Relaxed structures from a DFT study of CH3CHOH adsorbed on Mo(110) precovered with 2.3 (Cp) per nm²

They can include metastable forms and reference structures, such as a clean host or a free molecule. Learned potentials proposed many of the starting structures, and made any amorphous part.

A slab (C22H25Mo100O), relaxed in rev-vdW-DF2 with the first 50 atoms held:
148
Lattice="13.6343 0 0 -4.5448 12.8545 0 0 0 25" pbc="T T F"
Mo 0 0 6
Mo 2.727 0 6
Mo 5.454 0 6
Mo 8.181 0 6
Mo 10.907 0 6
Mo -0.909 2.571 6
Mo 1.818 2.571 6
Mo 4.545 2.571 6
Mo 7.272 2.571 6
Mo 9.998 2.571 6
Mo -1.818 5.142 6
Mo 0.909 5.142 6
Mo 3.636 5.142 6
Mo 6.363 5.142 6
Mo 9.089 5.142 6
Mo -2.727 7.713 6
Mo 0 7.713 6
Mo 2.727 7.713 6
Mo 5.454 7.713 6
Mo 8.181 7.713 6
Mo -3.636 10.284 6
Mo -0.909 10.284 6
Mo 1.818 10.284 6
Mo 4.545 10.284 6
Mo 7.272 10.284 6
Mo 0.909 1.286 8.226
Mo 3.636 1.286 8.226
Mo 6.363 1.286 8.226
Mo 9.089 1.286 8.226
Mo 11.816 1.286 8.226
Mo 0 3.856 8.226
Mo 2.727 3.856 8.226
Mo 5.454 3.856 8.226
Mo 8.181 3.856 8.226
Mo 10.907 3.856 8.226
Mo -0.909 6.427 8.226
Mo 1.818 6.427 8.226
Mo 4.545 6.427 8.226
Mo 7.272 6.427 8.226
Mo 9.999 6.427 8.226
Mo -1.818 8.998 8.226
Mo 0.909 8.998 8.226
Mo 3.636 8.998 8.226
Mo 6.363 8.998 8.226
Mo 9.089 8.998 8.226
Mo -2.727 11.569 8.226
Mo 0 11.569 8.226
Mo 2.727 11.569 8.226
Mo 5.454 11.569 8.226
Mo 8.181 11.569 8.226
Mo 0.022 0.008 10.435
Mo 1.824 2.579 10.406
Mo 7.269 2.577 10.431
Mo 3.599 5.136 10.422
Mo -2.711 7.698 10.444
Mo 5.45 7.717 10.449
Mo 7.289 10.299 10.398
Mo 0.915 12.845 10.434
Mo 8.168 0.019 10.454
Mo -0.904 2.582 10.46
Mo 4.56 2.564 10.467
Mo 10.005 2.56 10.478
Mo 0.879 5.15 10.473
Mo 6.354 5.134 10.471
Mo 9.075 5.144 10.491
Mo 11.788 5.145 10.459
Mo 0.01 7.732 10.457
Mo 2.734 7.71 10.466
Mo 8.193 7.705 10.453
Mo -3.622 10.275 10.478
Mo -0.91 10.288 10.451
Mo 1.835 10.282 10.46
Mo 4.542 10.304 10.45
Mo 6.382 12.845 10.463
Mo -1.8 12.85 10.457
Mo 9.096 1.237 12.543
Mo 2.719 3.843 12.534
Mo 9.116 8.918 12.542
Mo 6.369 9.001 12.533
Mo 0.901 1.256 12.603
Mo 3.63 1.351 12.569
Mo -0.027 3.822 12.555
Mo 5.477 3.87 12.569
Mo 8.162 3.879 12.622
Mo 4.501 6.393 12.611
Mo 0.876 8.941 12.613
Mo 5.431 11.592 12.552
Mo 6.356 1.28 12.702
Mo 11.854 1.262 12.704
Mo 10.857 3.781 12.658
Mo -0.951 6.366 12.668
Mo 1.787 6.445 12.691
Mo 9.896 6.436 12.651
Mo 7.156 6.498 12.742
Mo -1.777 8.964 12.684
Mo 2.716 11.548 12.683
Mo 8.173 11.522 12.666
Mo -2.73 11.584 12.674
Mo 0.007 11.592 12.652
Mo 3.7 9.059 12.759
C 9.678 4.234 14.534
C 1.034 0.128 14.634
C -0.214 0.977 14.643
H 8.538 4.063 14.611
C 6.436 8.005 14.615
C -0.306 8.649 14.635
C 5.452 9.145 14.648
C 12.277 0.036 14.735
C 4.765 0.76 14.658
C 0.514 6.407 14.738
C 5.618 6.756 14.666
C -1.432 7.693 14.732
C 0.953 7.817 14.652
C -3.971 11.575 14.722
C 1.427 11.612 14.747
O 9.818 5.709 14.813
C 4.192 7.165 14.768
C 0.057 12.152 14.787
C 2.365 12.748 14.806
C 6.153 1.127 14.897
H 3.958 1.461 14.941
C -0.917 6.358 14.91
C 4.11 8.625 14.893
C 8.228 11.54 14.899
H 1.143 5.609 15.146
H -2.414 7.964 15.128
H 5.738 10.096 15.11
H -3.349 10.775 15.139
H 11.312 0.324 15.164
H 8.976 6.038 15.2
H 7.328 8.101 15.247
H 1.674 10.656 15.211
H 3.373 12.656 15.213
H 1.872 0.45 15.26
H -0.213 1.879 15.264
H 5.948 5.901 15.265
H 3.491 6.522 15.305
H 1.768 8.149 15.296
H -0.324 9.549 15.256
H 6.49 2.028 15.408
H -1.468 5.546 15.373
H 7.696 10.741 15.413
H -0.705 11.719 15.443
H 3.441 9.12 15.605
H 9.918 2.419 15.674
C 10.22 3.475 15.745
H 11.32 3.503 15.792
H 9.824 3.892 16.691

A slab (C22H25Mo100O), relaxed in rev-vdW-DF2 with the first 50 atoms held:
148
Lattice="13.6343 0 0 -4.5448 12.8545 0 0 0 25" pbc="T T F"
Mo 0 0 6
Mo 2.727 0 6
Mo 5.454 0 6
Mo 8.181 0 6
Mo 10.907 0 6
Mo -0.909 2.571 6
Mo 1.818 2.571 6
Mo 4.545 2.571 6
Mo 7.272 2.571 6
Mo 9.998 2.571 6
Mo -1.818 5.142 6
Mo 0.909 5.142 6
Mo 3.636 5.142 6
Mo 6.363 5.142 6
Mo 9.089 5.142 6
Mo -2.727 7.713 6
Mo 0 7.713 6
Mo 2.727 7.713 6
Mo 5.454 7.713 6
Mo 8.181 7.713 6
Mo -3.636 10.284 6
Mo -0.909 10.284 6
Mo 1.818 10.284 6
Mo 4.545 10.284 6
Mo 7.272 10.284 6
Mo 0.909 1.286 8.226
Mo 3.636 1.286 8.226
Mo 6.363 1.286 8.226
Mo 9.089 1.286 8.226
Mo 11.816 1.286 8.226
Mo 0 3.856 8.226
Mo 2.727 3.856 8.226
Mo 5.454 3.856 8.226
Mo 8.181 3.856 8.226
Mo 10.907 3.856 8.226
Mo -0.909 6.427 8.226
Mo 1.818 6.427 8.226
Mo 4.545 6.427 8.226
Mo 7.272 6.427 8.226
Mo 9.999 6.427 8.226
Mo -1.818 8.998 8.226
Mo 0.909 8.998 8.226
Mo 3.636 8.998 8.226
Mo 6.363 8.998 8.226
Mo 9.089 8.998 8.226
Mo -2.727 11.569 8.226
Mo 0 11.569 8.226
Mo 2.727 11.569 8.226
Mo 5.454 11.569 8.226
Mo 8.181 11.569 8.226
Mo 0.021 0.014 10.448
Mo 8.182 0.006 10.422
Mo 10.005 2.541 10.431
Mo -0.908 2.57 10.443
Mo 1.823 2.585 10.445
Mo 4.538 2.576 10.431
Mo 3.659 5.14 10.442
Mo 6.365 5.148 10.427
Mo 11.8 5.124 10.429
Mo -0.012 7.705 10.402
Mo 2.72 7.71 10.438
Mo 1.796 10.279 10.438
Mo 9.98 10.304 10.447
Mo 2.739 0.004 10.466
Mo 5.452 0.003 10.486
Mo 7.263 2.588 10.471
Mo 0.91 5.149 10.473
Mo 9.074 5.126 10.46
Mo -2.72 7.716 10.467
Mo 5.443 7.721 10.473
Mo 8.187 7.71 10.478
Mo -0.939 10.296 10.464
Mo 4.537 10.295 10.483
Mo 7.283 10.267 10.45
Mo 6.377 12.832 10.468
Mo 9.101 1.301 12.544
Mo 1.87 6.436 12.545
Mo -1.874 9.048 12.537
Mo 5.447 11.546 12.549
Mo 0.873 1.26 12.594
Mo 6.43 1.299 12.566
Mo 8.183 3.89 12.569
Mo 10.933 3.867 12.62
Mo 4.494 6.444 12.552
Mo 7.291 6.433 12.618
Mo 9.11 8.947 12.635
Mo 0.918 9.03 12.561
Mo 3.667 1.338 12.683
Mo 11.842 1.268 12.656
Mo -0.032 3.889 12.65
Mo 2.731 3.877 12.654
Mo 5.462 3.87 12.686
Mo 10.055 6.367 12.68
Mo -0.864 6.475 12.671
Mo 6.329 8.93 12.654
Mo 3.584 8.981 12.702
Mo -0.013 11.527 12.7
Mo 8.149 11.535 12.669
Mo -2.748 11.61 12.713
Mo 2.741 11.607 12.715
C 7.148 7.995 14.545
C 0.987 0.103 14.642
C -0.207 1.02 14.637
C 5.388 2.144 14.627
C 12.004 4.17 14.643
C 10.804 5.081 14.636
H 7.384 6.863 14.596
C 1.977 9.198 14.627
C 0.745 10.068 14.62
C 12.237 0.141 14.725
C -0.436 5.05 14.716
C 11.341 6.467 14.709
C 1.222 11.468 14.744
C -4.088 11.58 14.747
C 4.019 1.625 14.818
C 3.16 2.816 14.769
C 4.018 4.009 14.796
O 8.482 8.637 14.804
C 3.132 10.116 14.761
H 6.273 1.539 14.907
C 5.407 3.589 14.86
C -0.854 6.425 14.891
C 2.656 11.469 14.945
C 8.115 11.629 14.913
H 11.272 0.481 15.118
H 0.521 4.716 15.132
H 2.169 2.811 15.227
H 3.68 4.967 15.194
H 10.789 7.295 15.165
H 1.959 8.275 15.216
H -0.118 9.746 15.213
H 4.083 9.803 15.198
H -3.506 10.75 15.157
H 0.606 12.25 15.193
H 1.842 0.387 15.259
H -0.16 1.915 15.266
H 11.957 3.285 15.286
H 9.951 4.8 15.262
H 6.189 4.126 15.395
H -0.277 7.189 15.411
H 9.03 8.038 15.352
H 7.525 10.847 15.381
H 3.799 0.799 15.501
H 3.21 12.251 15.462
H 5.342 7.66 15.681
C 6.287 8.215 15.786
H 6.047 9.28 15.927
H 6.799 7.863 16.703

A slab (C22H25Mo100O), relaxed in rev-vdW-DF2 with the first 50 atoms held:
148
Lattice="13.6343 0 0 -4.5448 12.8545 0 0 0 25" pbc="T T F"
Mo 0 0 6
Mo 2.727 0 6
Mo 5.454 0 6
Mo 8.181 0 6
Mo 10.907 0 6
Mo -0.909 2.571 6
Mo 1.818 2.571 6
Mo 4.545 2.571 6
Mo 7.272 2.571 6
Mo 9.998 2.571 6
Mo -1.818 5.142 6
Mo 0.909 5.142 6
Mo 3.636 5.142 6
Mo 6.363 5.142 6
Mo 9.089 5.142 6
Mo -2.727 7.713 6
Mo 0 7.713 6
Mo 2.727 7.713 6
Mo 5.454 7.713 6
Mo 8.181 7.713 6
Mo -3.636 10.284 6
Mo -0.909 10.284 6
Mo 1.818 10.284 6
Mo 4.545 10.284 6
Mo 7.272 10.284 6
Mo 0.909 1.286 8.226
Mo 3.636 1.286 8.226
Mo 6.363 1.286 8.226
Mo 9.089 1.286 8.226
Mo 11.816 1.286 8.226
Mo 0 3.856 8.226
Mo 2.727 3.856 8.226
Mo 5.454 3.856 8.226
Mo 8.181 3.856 8.226
Mo 10.907 3.856 8.226
Mo -0.909 6.427 8.226
Mo 1.818 6.427 8.226
Mo 4.545 6.427 8.226
Mo 7.272 6.427 8.226
Mo 9.999 6.427 8.226
Mo -1.818 8.998 8.226
Mo 0.909 8.998 8.226
Mo 3.636 8.998 8.226
Mo 6.363 8.998 8.226
Mo 9.089 8.998 8.226
Mo -2.727 11.569 8.226
Mo 0 11.569 8.226
Mo 2.727 11.569 8.226
Mo 5.454 11.569 8.226
Mo 8.181 11.569 8.226
Mo 0.017 0.009 10.434
Mo 1.852 2.575 10.427
Mo 7.275 2.575 10.425
Mo 3.612 5.151 10.447
Mo -2.706 7.702 10.446
Mo 0.012 7.728 10.447
Mo 5.46 7.711 10.426
Mo -0.925 10.283 10.44
Mo 1.811 10.298 10.415
Mo 7.279 10.278 10.43
Mo 0.898 12.845 10.445
Mo 2.729 0.002 10.451
Mo 8.168 0.012 10.454
Mo -0.898 2.581 10.464
Mo 4.562 2.57 10.476
Mo 10.016 2.556 10.47
Mo 0.888 5.143 10.471
Mo 6.342 5.141 10.467
Mo 9.085 5.141 10.477
Mo 11.795 5.144 10.453
Mo 2.742 7.71 10.456
Mo 8.185 7.72 10.454
Mo -3.633 10.274 10.486
Mo 4.545 10.29 10.47
Mo 6.384 12.834 10.461
Mo 9.123 1.232 12.542
Mo 2.736 3.851 12.55
Mo 5.466 3.886 12.546
Mo 9.113 8.92 12.535
Mo 0.917 1.265 12.607
Mo -0.024 3.824 12.552
Mo 8.202 3.868 12.594
Mo 9.935 6.416 12.635
Mo 0.891 8.948 12.593
Mo 3.589 9.047 12.556
Mo 0.016 11.623 12.589
Mo 5.422 11.581 12.554
Mo 3.673 1.278 12.673
Mo 6.393 1.339 12.691
Mo 11.855 1.271 12.7
Mo 10.87 3.788 12.666
Mo -0.937 6.378 12.665
Mo 1.797 6.445 12.679
Mo 7.223 6.447 12.669
Mo 4.517 6.456 12.73
Mo -1.77 8.981 12.694
Mo 6.354 8.988 12.668
Mo 8.173 11.538 12.694
Mo -2.752 11.562 12.656
Mo 2.683 11.573 12.684
C 9.697 4.259 14.543
C -0.242 1.036 14.647
H 8.556 4.092 14.595
C 1.015 7.826 14.636
C 4.596 8.218 14.616
C -0.244 8.665 14.626
C 1.202 11.854 14.623
C -0.063 12.676 14.649
C 12.266 0.074 14.745
C 1.017 0.214 14.651
C 0.568 6.418 14.732
C -1.374 7.713 14.731
C -3.958 11.651 14.733
C 2.325 12.815 14.741
C 4.914 1.236 14.754
O 9.844 5.731 14.81
C 6.034 6.405 14.793
C 6.848 7.641 14.764
C 5.94 8.791 14.801
C 6.346 1.292 14.935
C -0.864 6.375 14.908
C 4.618 6.775 14.88
H 3.719 8.835 14.89
C 8.245 11.59 14.923
H 1.199 5.621 15.139
H -2.351 7.99 15.139
H -3.317 10.861 15.14
H 3.301 12.535 15.147
H 11.294 0.347 15.165
H -0.261 1.951 15.246
H 4.273 2.027 15.156
H 6.396 5.477 15.24
H 7.83 7.707 15.241
H -0.259 9.566 15.248
H 1.23 10.94 15.224
H 1.846 0.558 15.276
H 9.069 6.051 15.317
H 1.84 8.159 15.273
H -0.884 12.323 15.281
H 6.883 2.109 15.41
H -1.415 5.568 15.381
H 6.107 9.655 15.449
H 7.727 10.784 15.436
H 3.901 6.247 15.51
H 9.931 2.445 15.688
C 10.218 3.505 15.765
H 11.316 3.548 15.835
H 9.797 3.914 16.704
